monoclinic silicon(IV) oxide (SiO2) (#8) by GGA-PBE => minimum pair distance r_min around Si sites 1.614 Å